Calculated properties

formula, space group, system, theory, remark, surface formation energy [J/m²], experiment
Br6GeSbTl(11-20), "P312, no. 149", t_film = 7.1 Å, r2SCAN+SOC, doubtful: it includes the strain energy of another functional's geometry, 0.08, -
HfIn2(010), "Cmmm, no. 65", t_film = 6.7 Å, r2SCAN+SOC, doubtful: it includes the strain energy of another functional's geometry, 1.25, -
Br2Cl4PtTl2(101), "I4/mmm, no. 139", t_film = 17.1 Å, PBEsol, -, 0.06, -
BaZn2, Imma, "(110) surface, 6.3 Å film", PBEsol, -, 0.73, -
AuIn4Rh(101), "P4/mmm, no. 123", t_film = 3.7 Å, r2SCAN, -, 0.75, -
Ag, Fm-3m, "(311) surface, 7.3 Å film", PBEsol+D3(BJ), doubtful: it includes the strain energy of another functional's geometry, 1.79, Ag (Fm-3m): mean surface energy = 1.14 J/m² (crystal-vapor)
Ca4O5Zn(100), "I4, no. 79", t_film = 11.0 Å, HSE06, -, 0.92, -
Al2Sr(11-20), "P6/mmm, no. 191", t_film = 6.9 Å, PBEsol, doubtful: the reference from which the result counts may be unsound, 1.06, -
AgBaCuSb2(100), "P4/nmm, no. 129", t_film = 7.1 Å, PBEsol, -, 0.68, -
Bi2In3Sr2(100), "C2/m, no. 12", t_film = 16.8 Å, LDA, doubtful: it includes the strain energy of another functional's geometry, 0.55, -
HfN5NbZr3(010), "Imm2, no. 44", t_film = 4.5 Å, PBEsol, -, 1.61, -
Au4Zn(10-11), "R-3m, no. 166", t_film = 5.0 Å, HISS, doubtful: it includes the strain energy of another functional's geometry, 0.87, -
AuH2Li(11-20), "R-3m, no. 166", t_film = 4.7 Å, r2SCAN+D3(BJ)-ATM, -, 0.54, -
Mo2Ta3(110), "I4/mmm, no. 139", t_film = 9.1 Å, PET-MAD-S 1.6 (machine-learned potential), -, 2.88, -
Mo2N3(010), "Cm, no. 8", t_film = 4.3 Å, MACE-MPA-0 (machine-learned potential), -, 1.66, -
Al2Sc(11-20), "P6/mmm, no. 191", t_film = 6.7 Å, PBEsol, -, 1.43, -